DFT results

crystal  case  functional  remark  electronic reaction energy ΔEr [eV]  reaction free energy at 200 °C with each gas at 1 bar [eV]  reaction free energy at 300 °C with each gas at 1 bar [eV]  reaction free energy at 400 °C with each gas at 1 bar [eV]
reaction Ru(acac)3(g) + 15/2 H2(g) → Ru(s) + 6 CO(g) + 9 CH4(g)  acac: acetylacetonate  optB88-vdW//rev-vdW-DF2  this method missed its lab check, putting depositions too far uphill  -0.63  -5.65  -6.77  -7.85